Task: estimate the DFT-PBEsol result for MnPtHf (#107).
Answer: density of states within about 0.4 eV of the Fermi level 0.660 states/eV per atom, shear modulus (Hill average) 63.01 GPa, Young's modulus (Hill average) 167.5 GPa, highest zone-centre vibration of the computed cell 219.2 cm⁻¹, largest spin moment on one atom 3.267 μB and Poisson's ratio (Hill average) 0.329

Task: estimate the DFT-PBEsol result for CdPb3S4 (#25) (remark: doubtful: the gap is so narrow that the bands may be crossed or inverted).
Answer: calculated band gap 0.13 eV

Task: estimate the PET-MAD-S 1.6 (machine-learned potential) result for InRhF6 (R-3).
Answer: shear modulus (Hill average) 27.36 GPa, Young's modulus (Hill average) 68.35 GPa, elastic constant C11 70.83 GPa, elastic constant C12 14.76 GPa, elastic constant C13 41.83 GPa and elastic constant C33 93.34 GPa

Q: What does DFT (r2SCAN) give for Cd5Se4Te (R3m)?
A: The lattice constant a is 4.401 Å, the lattice constant c is 53.87 Å, the density is 5.545 g/cm³ and the mean distance to the nearest neighbour is 2.672 Å.

Task: estimate the DFT (LDA) result for SrGe2I6 (C2/m) (+2% biaxial strain in the (001) plane, other dimensions held).
Answer: energy relative to the unstrained cell 3.948 meV/atom and mean in-plane stress, positive in tension 0.804 GPa

Task: estimate the HISS result for NbF4 (#139) (ε_biax = +1% in the (001) plane).
Answer: density of states within about 0.2 eV of the Fermi level 0.280 states/eV per atom

Q: What does hybrid DFT (HSE06) give for BiLiSi2O6 (#146)?
A: The calculated band gap is 4.83 eV.

Task: estimate the DFT (LDA) result for TiBeCdSe4 (#82).
Answer: formation energy -0.69 eV/atom

Q: What does HSE06+D3 give for PtHf3S2Se6 (#10) (uniaxially strained by +1% along [010])?
A: The volume is 24.0 Å³/atom.

Task: estimate the DFT-PBEsol result for MnPtAu2 (P4/mmm) (remark: not the ground state).
Answer: formation energy -0.12 eV/atom

Task: estimate the DFT (r2SCAN) result for Pt6ZnMg (#225) (ε_biax = -0.8% in the (111) plane).
Answer: density of states within about 0.2 eV of the Fermi level 0.855 states/eV per atom, energy relative to the unstrained cell 2.384 meV/atom and mean in-plane stress, positive in tension -3.346 GPa

Task: estimate the SevenNet-l3i5 (machine-learned potential) result for PtCo (#164) (biaxially strained by +1% in the (0001) plane, cell otherwise fixed) (remark: doubtful: it relaxed to a cell whose proportions differ from the given one's by over 8%).
Answer: energy relative to the unstrained cell 5.347 meV/atom and mean in-plane stress, positive in tension 5.843 GPa

Task: estimate the DFT-PBEsol result for NbZrSi4C6 (#25).
Answer: density of states within about 0.4 eV of the Fermi level 0.186 states/eV per atom

Q: What does DFT (r2SCAN) give for GdHO2 (#11)?
A: The net magnetic moment is 1.75 μB/atom.

Q: What does HSE06@PBE give for AuCs3Ge4 (#59) (biaxially strained by +2.4% in the (001) plane, cell otherwise fixed)?
A: The calculated band gap is 1.33 eV.

Q: What does WC give for TaRuGe (P-6m2)?
A: The volume is 15.3 Å³/atom.

Q: What does DFT (LDA) give for Ni2La3N6 (#139) (remark: not the ground state; doubtful: it includes the strain energy of another functional's geometry)?
A: The formation energy is -0.58 eV/atom.

Task: estimate the HSE06+D3(BJ) result for C12H16Cl4N2O6Pt (#2) (at p = 2 GPa) (remark: without LO-TO splitting).
Answer: highest zone-center phonon frequency 3709 cm-1

Task: estimate the DFT (r2SCAN) result for Al4Ni (#152).
Answer: volume 15.6 Å³/atom

Q: What does hybrid DFT (HSE06) give for Zn11Ca2Ba (#71) (+2.25% shear, axes [001] and [100])?
A: The calculated band gap is 0.00 eV.

Q: What does PET-OMat-S (machine-learned potential) give for SnSi3C2Ge2 (#8)?
A: The lowest optical phonon at the zone centre (negative if imaginary) is 72.51 cm⁻¹.

Q: What does DFT (LDA) give for AlRhCo (#156)?
A: The net magnetic moment is 0.54 μB/atom.

Q: What does hybrid DFT (HSE06) give for Pb2Cd6S7Se (P3m1)?
A: The calculated smallest direct gap is 1.871 eV and the median energy of the optical transitions is 5.908 eV.

Task: estimate the DFT-PBEsol result for SnHgCu2SSe3 (#39).
Answer: formation energy -0.25 eV/atom